Relaxed structures from a DFT study of these cases:
- an As vacancy with added 2 H near the interface of Al2O3 on Ga-terminated GaAs(001)
- an As vacancy near the interface of Al2O3 on Ga-terminated GaAs(001)

They can include metastable forms and reference structures, such as a clean host or a free molecule. Learned potentials proposed many of the starting structures, and made any amorphous part.

A periodic cell (Al56As47Ga56H4O95, charge -1), relaxed in r2SCAN:
258
Lattice="11.3358 0 0 0 11.3358 0 -0.0466 0.1965 31.2178" pbc="T T T"
Ga 8.666 8.715 0.171
Ga 2.577 8.84 0.242
Ga 8.17 2.756 0.275
O 1.732 4.093 0.257
Ga 5.803 5.515 0.344
Ga 0.133 11.272 0.326
Ga 5.271 0.488 0.49
Ga 2.87 2.917 0.989
As 9.824 4.303 1.389
As 1.27 7.163 1.474
As 7.074 7.278 1.493
As 4.113 10.07 1.705
As 9.902 10.07 1.746
As 1.349 1.343 1.919
As 6.969 1.467 1.879
As 4.375 4.451 1.964
Ga 8.472 5.751 2.93
Ga 11.231 2.974 3
Ga 2.703 5.856 3.049
Ga 5.622 8.62 3.011
Ga 11.31 8.543 3.059
Ga 8.457 0.054 3.207
Ga 2.797 0.021 3.305
Ga 5.71 2.975 3.341
As 9.868 7.133 4.448
As 9.858 1.57 4.508
As 1.34 4.356 4.451
As 4.179 7.238 4.462
As 7.013 9.966 4.537
As 4.213 1.516 4.617
As 7.148 4.441 4.573
As 1.339 9.929 4.588
Ga 11.271 0.102 5.92
Ga 2.746 2.953 5.948
Ga 5.608 5.816 5.904
Ga 11.283 5.752 5.915
Ga 8.469 8.548 5.919
Ga 5.639 0.088 5.993
Ga 8.49 2.959 5.985
Ga 2.809 8.585 5.985
As 4.206 4.373 7.317
As 1.373 7.159 7.348
As 9.871 10.007 7.329
As 1.345 1.504 7.352
As 7.061 1.527 7.365
As 9.901 4.352 7.384
As 7.036 7.181 7.355
As 4.213 10.014 7.386
Ga 2.769 0.086 8.786
Ga 8.48 0.098 8.778
Ga 5.609 2.945 8.76
Ga 11.266 2.895 8.806
Ga 2.801 5.767 8.767
Ga 8.448 5.753 8.783
Ga 5.671 8.631 8.796
Ga 11.309 8.602 8.769
As 1.379 4.328 10.143
As 4.213 1.494 10.155
As 9.858 1.49 10.243
As 7.041 4.327 10.197
As 4.223 7.212 10.158
As 9.868 7.193 10.161
As 1.362 10.016 10.228
As 7.095 10.035 10.203
Ga 2.766 2.889 11.54
Ga 11.292 5.752 11.532
Ga 5.716 0.176 11.61
Ga 5.64 5.807 11.564
Ga 2.84 8.612 11.629
Ga 8.342 2.827 11.691
Ga 8.592 8.689 11.651
Ga 11.212 11.351 11.709
As 9.881 4.325 12.943
As 4.169 4.355 12.879
As 1.368 1.513 13.009
As 1.388 7.124 12.954
As 7.064 7.261 12.953
As 4.323 10.046 12.998
As 7.105 1.348 13.21
As 9.782 10.099 13.242
Ga 5.582 2.932 14.213
Ga 2.714 5.617 14.339
Ga 8.519 5.846 14.274
Ga 0.062 8.644 14.325
Ga 2.914 0.162 14.364
Ga 11.231 2.908 14.431
Ga 5.759 8.672 14.5
As 7.046 4.397 15.575
As 4.176 7.054 15.61
As 9.808 1.272 15.651
As 1.673 9.948 15.748
As 4.05 1.794 15.843
As 9.982 7.176 15.765
As 1.286 4.34 15.933
Ga 7.018 9.94 16.276
Ga 8.685 3.076 16.693
Ga 0.258 0.196 16.916
Ga 5.831 0.643 16.962
Ga 5.525 5.644 16.978
Ga 2.886 8.247 17.244
Ga 0.156 6.058 17.32
Ga 8.943 8.717 17.334
Ga 2.327 2.786 17.54
O 6.506 7.085 17.903
O 1.169 7.623 17.9
H 3.586 0.164 18.081
H 4.855 4.765 18.098
O 1.369 1.223 18.173
H 7.339 6.681 18.19
O 6.13 1.845 18.397
O 8.579 3.613 18.431
O 11.09 10.452 18.372
O 4.407 11.137 18.449
O 4.21 8.396 18.643
O 9.847 8.024 18.85
O 11.158 5.063 18.887
Al 0.339 8.847 18.94
O 2.722 3.834 19.067
O 1.939 9.931 19.412
Al 7.385 2.527 19.499
Al 5.839 7.704 19.556
Al 0.957 11.434 19.583
Al 5.284 0.756 19.738
Al 9.904 3.869 19.71
Al 3.608 9.575 19.85
Al 4.341 3.803 20.076
Al 1.246 4.724 20.053
O 6.28 3.859 20.156
O 7.532 6.953 20.153
O 6.906 0.529 20.301
O 0.225 3.117 20.327
O 1.894 6.49 20.339
O 8.959 2.338 20.355
O 5.152 6.266 20.404
Al 9.077 7.704 20.465
O 6.101 9.198 20.524
O 4.347 2.066 20.559
O 0.089 8.617 20.718
Al 7.063 5.364 20.812
O 10.827 11.341 20.754
O 8.957 4.923 20.861
O 1.819 0.929 21.028
O 4.258 10.889 20.971
Al 3.521 6.582 21.069
O 8.791 9.344 21.073
O 3.698 8.385 21.202
Al 7.341 10.416 21.223
O 3.338 4.65 21.303
Al 9.648 1.164 21.362
Al 0.591 7.031 21.478
O 0.277 5.231 21.644
Al 10.421 9.834 21.601
Al 3.459 0.989 21.655
Al 0.864 2.254 21.71
O 9.932 7.118 22.026
Al 5.011 9.239 22.181
O 8.564 0.2 22.257
Al 9.935 5.256 22.383
O 10.713 1.859 22.625
O 6.776 5.292 22.566
O 2.055 2.887 22.846
O 6.448 10.301 22.855
O 3.523 6.52 22.96
O 5.997 7.871 23.05
Al 3.007 4.503 23.057
O 1.046 7.638 23.086
O 6.656 2.136 23.235
O 3.976 0.837 23.345
O 8.991 3.866 23.32
O 10.75 9.718 23.338
Al 5.377 6.192 23.36
Al 7.199 3.827 23.499
O 3.701 9.418 23.565
O 4.661 4.369 23.652
Al 7.635 0.356 23.758
Al 10.634 7.617 23.84
Al 2.651 7.917 23.808
Al 9.816 2.482 24.019
O 10.604 5.822 24.022
Al 7.095 8.887 24.083
Al 5.295 1.638 24.217
O 1.486 0.729 24.261
Al 3.058 10.912 24.412
Al 0.37 10.711 24.476
Al 1.523 2.636 24.615
O 2.053 4.494 24.608
O 8.21 10.208 24.598
O 8.774 7.828 24.672
O 8.736 1.41 24.846
O 11.139 3.113 24.972
O 1.747 9.722 25.016
O 5.282 6.29 25.113
O 6.382 0.527 25.186
O 6.812 4.213 25.171
Al 5.004 4.453 25.44
Al 10.871 4.832 25.409
O 4.638 2.644 25.487
O 2.344 7.22 25.511
Al 9.468 9.404 25.5
O 11.008 8.178 25.586
O 6.084 8.97 25.624
O 10.597 10.8 25.83
O 3.96 11.411 25.889
Al 2.255 5.497 26.062
Al 1.323 8.496 26.235
O 9.39 5.15 26.341
Al 5.622 10.55 26.35
Al 7.768 1.173 26.414
O 2.005 2.321 26.375
Al 5.847 7.352 26.357
Al 8.965 7.119 26.504
Al 3.675 1.73 26.585
Al 7.605 4.589 26.718
O 3.757 4.867 26.688
O 0.62 5.263 26.758
O 7.339 6.526 26.82
O 7.917 2.799 27.05
O 8.868 8.928 27.098
O 4.614 7.254 27.607
Al 10.528 11.106 27.559
O 6.669 11.506 27.594
O 9.062 0.699 27.807
Al 0.854 2.318 27.779
O 6.053 4.546 27.807
O 2.073 9.042 27.763
O 4.798 9.869 27.827
O 0.69 0.575 28.027
O 10.668 3.178 27.998
O 9.938 6.936 28.005
Al 10.399 5.195 28.108
O 4.337 1.687 28.197
Al 4.51 5.559 28.287
Al 9.009 2.668 28.437
Al 3.732 8.561 28.389
O 10.998 9.719 28.517
O 8.629 4.531 28.756
Al 9.647 8.566 28.771
Al 4.818 11.331 28.77
Al 1.413 10.374 28.927
O 1.861 2.865 29.117
O 3.027 5.421 29.138
Al 7.688 11.469 29.21
Al 6.955 4.872 29.301
O 3.012 11.317 29.297
Al 3.136 1.744 29.53
O 0.097 5.363 29.591
O 5.688 6.047 29.746
O 8.416 9.854 29.712
Al 1.711 4.598 29.804
O 8.28 1.861 29.882
O 3.52 8.515 30.069
O 6.005 11.467 30.073
H 10.779 0.975 30.405
O 9.784 7.743 30.475
O 1.17 10.155 30.709
O 6.906 4.233 30.933
O 3.953 1.997 31.045
Ga 10.857 6.279 31.15

A periodic cell (Al56As47Ga56H4O95, charge +5), relaxed in r2SCAN:
258
Lattice="11.3358 0 0 0 11.3358 0 -0.0466 0.1965 31.2178" pbc="T T T"
Ga 8.17 2.719 0.244
Ga 8.658 8.691 0.154
Ga 2.575 8.814 0.241
O 1.712 4.07 0.305
Ga 5.791 5.487 0.317
Ga 0.129 11.243 0.312
Ga 5.281 0.461 0.482
Ga 2.871 2.883 0.989
As 9.812 4.281 1.384
As 1.253 7.149 1.477
As 7.051 7.265 1.481
As 4.098 10.06 1.712
As 9.883 10.06 1.744
As 1.329 1.324 1.924
As 6.964 1.464 1.883
As 4.36 4.444 1.959
Ga 8.451 5.743 2.899
Ga 11.216 2.971 2.99
Ga 2.683 5.85 3.035
Ga 11.291 8.534 3.043
Ga 5.606 8.604 2.997
Ga 8.448 0.051 3.199
Ga 5.697 2.963 3.326
Ga 2.798 11.344 3.303
As 1.295 4.381 4.445
As 9.816 7.152 4.43
As 9.818 1.595 4.512
As 4.133 7.258 4.459
As 6.962 9.989 4.525
As 4.169 1.544 4.613
As 7.102 4.467 4.553
As 1.291 9.957 4.572
Ga 11.234 0.128 5.916
Ga 2.702 2.98 5.943
Ga 5.569 5.837 5.893
Ga 11.239 5.781 5.908
Ga 8.422 8.566 5.905
Ga 5.593 0.097 5.99
Ga 8.446 2.99 5.976
Ga 2.767 8.606 5.98
As 6.99 1.578 7.345
As 4.139 4.426 7.305
As 1.288 7.223 7.344
As 6.955 7.239 7.348
As 9.801 10.048 7.304
As 1.281 1.558 7.352
As 9.825 4.423 7.382
As 4.114 10.074 7.391
Ga 8.423 0.144 8.738
Ga 5.542 2.988 8.737
Ga 2.739 5.818 8.75
Ga 2.683 0.146 8.815
Ga 11.215 2.962 8.79
Ga 8.393 5.843 8.786
Ga 5.561 8.659 8.784
Ga 11.219 8.659 8.771
As 1.295 4.423 10.132
As 6.996 10.102 10.146
As 9.789 1.545 10.206
As 4.127 1.587 10.167
As 6.962 4.404 10.155
As 4.092 7.286 10.18
As 9.774 7.302 10.21
As 1.215 10.099 10.255
Ga 5.609 0.184 11.54
Ga 2.671 2.986 11.547
Ga 5.55 5.848 11.521
Ga 11.231 5.843 11.539
Ga 8.355 2.959 11.59
Ga 2.646 8.661 11.637
Ga 8.409 8.786 11.645
Ga 11.129 0.16 11.754
As 9.856 4.371 12.903
As 4.057 4.487 12.875
As 1.316 1.601 13.044
As 6.914 1.597 13.041
As 7.003 7.275 12.95
As 4.159 10.149 12.957
As 1.194 7.246 13.069
As 9.622 10.181 13.297
Ga 5.223 8.364 14.147
Ga 8.507 5.836 14.243
Ga 5.387 3.059 14.269
Ga 2.848 0.266 14.432
Ga 11.252 3.056 14.432
Ga 2.676 5.779 14.384
Ga 11.208 8.75 14.541
Ga 8.12 0.334 14.824
As 6.951 4.497 15.473
As 1.559 10.06 15.772
As 9.866 1.72 15.941
As 4.116 1.777 15.929
As 1.419 4.318 15.917
As 9.819 7.054 15.886
As 3.962 7.258 15.871
Ga 6.282 0.774 16.728
Ga 5.438 5.674 16.896
Ga 0.15 0.215 16.999
Ga 8.314 3.29 17.002
Ga 0.318 5.984 17.263
H 6.616 7.826 17.271
Ga 2.35 2.744 17.632
Ga 2.631 8.644 17.642
H 4.217 11.3 17.823
O 7.112 2.11 17.891
Ga 8.666 6.489 17.932
O 6.686 7.103 17.915
O 0.977 7.683 17.898
H 4.946 4.726 18.014
O 1.287 1.227 18.188
O 8.818 4.605 18.299
O 5.073 11.396 18.261
O 11.137 10.333 18.396
O 4.3 8.427 18.701
O 0.038 5.111 18.881
Al 11.149 8.631 18.87
O 2.827 3.899 19.018
O 9.644 7.595 19.088
O 2.275 9.986 19.183
Al 7.35 2.299 19.639
Al 1.04 11.305 19.559
Al 10.081 4.052 19.68
Al 5.783 7.603 19.65
Al 5.117 0.677 19.922
O 9.084 2.413 20.001
Al 3.742 9.494 20.022
O 6.384 3.757 20.115
Al 4.377 3.992 20.101
Al 1.403 4.774 20.136
O 6.828 0.667 20.2
O 4.937 6.035 20.222
O 0.321 3.191 20.332
O 1.933 6.604 20.328
O 7.388 6.826 20.297
O 6.1 9.207 20.511
O 4.345 2.155 20.554
O 0.068 8.667 20.645
Al 8.904 7.627 20.738
O 10.827 11.351 20.663
O 9.066 4.915 20.926
Al 7.247 5.152 20.873
O 4.16 10.975 20.943
O 1.816 0.875 20.983
Al 3.487 6.553 21.148
O 8.769 9.348 21.075
Al 9.693 1.248 21.198
Al 7.332 10.457 21.192
O 3.135 4.627 21.315
O 3.869 8.315 21.304
Al 0.613 7.101 21.447
O 0.303 5.312 21.62
Al 10.415 9.882 21.586
Al 0.89 2.224 21.662
Al 3.373 1.164 21.77
O 8.535 0.314 22.085
O 9.912 7.128 22.152
Al 5.148 9.148 22.365
O 10.706 1.899 22.518
Al 10.03 5.229 22.47
O 6.782 5.184 22.561
O 2.198 2.706 22.79
O 6.447 10.382 22.774
O 3.581 6.482 22.997
Al 3.032 4.423 23.096
O 1.096 7.654 23.059
O 6.153 7.793 23.093
O 6.679 2.087 23.246
O 9.027 3.835 23.341
O 10.818 9.755 23.286
O 4.033 0.766 23.363
Al 5.421 6.111 23.423
Al 7.235 3.755 23.559
O 3.809 9.34 23.635
Al 7.68 0.27 23.707
O 4.685 4.327 23.662
Al 10.719 7.553 23.881
Al 2.681 7.885 23.87
Al 9.846 2.41 23.991
O 10.716 5.762 24.066
Al 7.261 8.67 24.226
O 1.537 0.663 24.266
Al 5.357 1.532 24.261
Al 3.127 10.851 24.44
O 8.317 10.082 24.454
Al 0.426 10.647 24.489
Al 1.565 2.523 24.641
O 2.061 4.375 24.588
O 8.781 1.312 24.798
O 8.811 7.71 24.75
O 11.175 3.02 24.943
O 1.817 9.643 25.004
O 6.469 0.415 25.183
O 6.842 4.185 25.194
O 5.318 6.24 25.156
Al 10.885 4.728 25.443
O 4.7 2.577 25.5
Al 5.039 4.385 25.486
O 2.338 7.136 25.519
Al 9.533 9.356 25.528
O 11.064 8.182 25.566
O 6.178 8.887 25.674
O 10.642 10.761 25.837
O 4.032 11.362 25.904
Al 2.258 5.407 26.056
Al 1.371 8.447 26.265
Al 7.813 1.107 26.406
O 2.046 2.255 26.395
O 9.409 5.1 26.352
Al 5.866 7.284 26.43
Al 5.678 10.474 26.382
Al 3.724 1.682 26.609
Al 8.971 7.049 26.558
O 3.756 4.792 26.69
Al 7.635 4.526 26.754
O 0.644 5.166 26.77
O 7.355 6.462 26.895
O 7.956 2.736 27.022
O 8.898 8.882 27.104
O 4.593 7.185 27.626
Al 10.566 11.071 27.572
O 6.7 11.457 27.605
O 9.092 0.652 27.81
Al 0.886 2.276 27.801
O 6.047 4.472 27.807
O 2.108 9.001 27.784
O 4.837 9.801 27.851
O 0.725 0.532 28.05
O 10.691 3.131 28.002
O 9.985 6.889 28.021
Al 10.423 5.136 28.119
O 4.364 1.634 28.224
Al 4.501 5.486 28.297
Al 9.033 2.607 28.425
Al 3.756 8.506 28.426
O 11.028 9.676 28.523
O 8.626 4.473 28.738
Al 9.681 8.527 28.777
Al 4.84 11.272 28.784
Al 1.44 10.337 28.936
O 1.871 2.809 29.16
O 3.047 5.341 29.184
Al 7.705 11.427 29.212
Al 6.957 4.83 29.292
O 3.044 11.258 29.33
Al 3.157 1.691 29.545
O 0.101 5.308 29.614
O 5.698 6.012 29.733
O 8.438 9.818 29.716
Al 1.714 4.54 29.835
O 8.296 1.82 29.884
O 3.543 8.458 30.11
O 6.025 11.423 30.093
H 10.772 0.968 30.417
O 9.789 7.711 30.492
O 1.172 10.13 30.726
O 6.917 4.215 30.942
O 3.952 1.961 31.076
Ga 10.854 6.249 31.135

A periodic cell (Al56As47Ga56H4O95, charge +5), relaxed in r2SCAN:
258
Lattice="11.3358 0 0 0 11.3358 0 -0.0466 0.1965 31.2178" pbc="T T T"
Ga 8.169 2.731 0.237
Ga 8.65 8.71 0.153
Ga 2.571 8.829 0.238
O 1.699 4.072 0.307
Ga 5.79 5.503 0.324
Ga 0.126 11.257 0.313
Ga 5.278 0.474 0.469
Ga 2.873 2.896 0.984
As 9.812 4.29 1.384
As 1.254 7.155 1.471
As 7.053 7.277 1.488
As 4.1 10.071 1.707
As 9.885 10.065 1.743
As 1.334 1.333 1.922
As 6.966 1.467 1.873
As 4.363 4.448 1.961
Ga 8.452 5.746 2.901
Ga 11.218 2.976 2.99
Ga 2.683 5.853 3.033
Ga 11.292 8.537 3.043
Ga 5.605 8.614 3
Ga 8.45 0.057 3.196
Ga 5.702 2.966 3.324
Ga 2.803 11.351 3.303
As 1.302 4.381 4.447
As 9.825 7.15 4.432
As 9.822 1.594 4.512
As 4.137 7.254 4.458
As 6.972 9.994 4.526
As 4.18 1.543 4.614
As 7.11 4.461 4.556
As 1.298 9.955 4.568
Ga 11.238 0.124 5.916
Ga 2.716 2.982 5.946
Ga 5.573 5.829 5.897
Ga 11.248 5.779 5.912
Ga 8.425 8.561 5.906
Ga 5.609 0.101 5.996
Ga 8.452 2.986 5.982
Ga 2.769 8.601 5.981
As 1.301 1.546 7.345
As 4.15 4.42 7.321
As 6.968 7.221 7.349
As 9.805 10.04 7.305
As 6.991 1.591 7.365
As 9.838 4.412 7.384
As 1.299 7.213 7.354
As 4.15 10.047 7.38
Ga 8.418 0.132 8.734
Ga 2.728 0.132 8.782
Ga 5.555 3.004 8.785
Ga 11.239 2.959 8.781
Ga 2.759 5.817 8.772
Ga 8.397 5.818 8.792
Ga 5.568 8.623 8.8
Ga 11.214 8.642 8.776
As 1.316 4.409 10.14
As 7.004 10.074 10.147
As 9.796 1.54 10.177
As 4.144 1.557 10.177
As 6.95 4.452 10.222
As 4.127 7.248 10.227
As 9.767 7.269 10.218
As 1.3 10.05 10.2
Ga 11.236 5.817 11.545
Ga 5.566 0.087 11.555
Ga 11.243 0.153 11.604
Ga 2.711 2.986 11.55
Ga 8.373 2.972 11.564
Ga 5.581 5.909 11.695
Ga 2.691 8.63 11.672
Ga 8.344 8.696 11.654
As 4.14 4.367 12.949
As 9.818 4.389 12.923
As 6.915 1.544 13.01
As 1.266 1.634 12.991
As 4.125 10.115 13.015
As 1.253 7.162 13.065
As 9.863 10.037 13.094
As 6.889 7.455 13.179
Ga 8.694 0.471 14.213
Ga 8.452 5.898 14.223
Ga 2.757 0.297 14.361
Ga 5.435 2.915 14.418
Ga 11.236 3.067 14.434
Ga 2.721 5.683 14.391
Ga -0.01 8.663 14.568
Ga 5.282 8.787 14.747
As 6.939 4.507 15.474
As 1.626 10.015 15.779
As 1.435 4.229 15.936
As 9.863 7.007 15.866
As 3.873 7.134 15.925
As 4.085 1.604 16.004
As 9.869 1.638 15.98
Ga 5.1 10.745 16.646
Ga 8.375 3.369 16.948
Ga 0.221 0.134 17.029
Ga 5.425 5.643 16.98
Ga 0.335 5.919 17.261
H 6.632 7.753 17.335
H 7.312 1.326 17.702
Ga 2.362 2.666 17.683
Ga 2.626 8.497 17.749
Ga 8.682 6.487 17.901
O 6.731 6.983 17.922
O 0.93 7.629 17.907
O 7.202 2.239 17.992
H 5.04 4.566 18.033
O 1.295 1.164 18.234
O 8.882 4.604 18.282
O 11.182 10.279 18.425
O 4.752 11.034 18.453
O 4.389 8.307 18.553
O 0.071 5.097 18.9
Al 11.121 8.581 18.883
O 2.823 3.898 19.01
O 9.601 7.579 19.105
O 2.359 9.864 19.234
Al 1.135 11.203 19.592
Al 10.119 4.075 19.723
Al 5.732 7.632 19.75
Al 4.112 9.669 19.713
Al 5.143 0.696 19.822
Al 7.41 2.383 19.785
O 9.153 2.442 20.047
O 6.857 0.737 20.127
Al 4.372 4.033 20.089
O 6.425 3.79 20.182
Al 1.435 4.771 20.161
O 4.925 5.93 20.198
O 6.231 9.365 20.178
O 1.962 6.644 20.329
O 0.362 3.193 20.377
O 7.315 6.896 20.408
O 4.368 2.165 20.496
O 0.052 8.645 20.649
O 10.891 11.337 20.685
Al 8.866 7.657 20.759
O 9.046 4.963 20.917
Al 7.223 5.211 20.919
O 1.884 0.843 21.003
O 4.235 8.294 21.048
O 4.298 10.973 20.995
Al 3.526 6.6 21.112
O 8.786 9.384 21.071
Al 7.347 10.5 21.089
Al 9.761 1.243 21.205
O 3.086 4.635 21.32
Al 0.638 7.116 21.441
O 0.274 5.356 21.596
Al 10.428 9.873 21.589
Al 3.476 1.097 21.715
Al 0.937 2.187 21.678
O 8.533 0.363 22.042
O 9.855 7.156 22.184
Al 5.103 9.258 22.349
O 10.743 1.882 22.542
Al 10.01 5.272 22.468
O 6.774 5.244 22.608
O 6.448 10.435 22.674
O 2.156 2.743 22.842
O 3.588 6.619 22.94
Al 2.979 4.408 23.09
O 1.073 7.673 23.058
O 6.124 7.88 23.078
O 6.658 2.145 23.223
O 9.025 3.852 23.323
O 10.803 9.758 23.296
O 4.024 0.809 23.364
Al 5.388 6.188 23.413
O 3.721 9.4 23.523
Al 7.236 3.798 23.567
Al 7.668 0.279 23.658
O 4.63 4.411 23.652
Al 10.695 7.576 23.876
Al 2.642 7.932 23.873
Al 9.842 2.425 23.978
O 10.705 5.784 24.066
Al 5.353 1.574 24.248
Al 7.252 8.673 24.227
O 1.518 0.676 24.279
O 8.294 10.094 24.426
Al 3.092 10.902 24.419
Al 0.411 10.658 24.491
Al 1.537 2.551 24.644
O 2.025 4.424 24.597
O 8.762 1.325 24.767
O 8.787 7.726 24.763
O 11.149 3.04 24.959
O 1.812 9.652 24.998
O 6.454 0.435 25.147
O 5.306 6.292 25.149
O 6.815 4.216 25.198
Al 10.875 4.753 25.445
O 4.679 2.617 25.478
Al 5.012 4.433 25.461
O 2.329 7.167 25.519
Al 9.51 9.377 25.521
O 11.047 8.203 25.565
O 6.159 8.916 25.667
O 10.621 10.779 25.832
O 4.015 11.386 25.885
Al 2.243 5.44 26.062
O 9.394 5.127 26.35
Al 1.351 8.467 26.269
Al 7.804 1.128 26.377
O 2.034 2.284 26.392
Al 5.853 7.316 26.437
Al 5.662 10.506 26.364
Al 3.714 1.712 26.592
Al 8.955 7.068 26.562
O 3.748 4.829 26.687
Al 7.615 4.547 26.757
O 0.627 5.199 26.778
O 7.337 6.486 26.903
O 7.951 2.755 27.003
O 8.883 8.906 27.102
O 4.585 7.207 27.634
Al 10.553 11.088 27.567
O 6.691 11.481 27.578
O 9.08 0.672 27.798
Al 0.873 2.295 27.797
O 6.038 4.488 27.821
O 2.094 9.022 27.784
O 4.821 9.827 27.835
O 0.712 0.551 28.042
O 10.68 3.152 28
O 9.969 6.911 28.025
Al 10.414 5.158 28.118
O 4.351 1.654 28.208
Al 4.497 5.505 28.302
Al 9.021 2.626 28.413
Al 3.745 8.532 28.421
O 11.016 9.696 28.521
O 8.616 4.489 28.734
Al 9.667 8.549 28.777
Al 4.822 11.294 28.772
Al 1.427 10.359 28.933
O 1.858 2.826 29.157
O 3.047 5.346 29.194
Al 7.695 11.446 29.193
Al 6.952 4.851 29.299
O 3.032 11.281 29.324
Al 3.149 1.714 29.535
O 0.095 5.328 29.613
O 5.695 6.034 29.742
O 8.426 9.837 29.712
Al 1.704 4.553 29.838
O 8.286 1.838 29.872
O 3.541 8.483 30.105
O 6.015 11.442 30.073
H 10.762 0.981 30.422
O 9.781 7.73 30.492
O 1.166 10.144 30.723
O 6.917 4.233 30.948
O 3.951 1.977 31.065
Ga 10.845 6.267 31.134
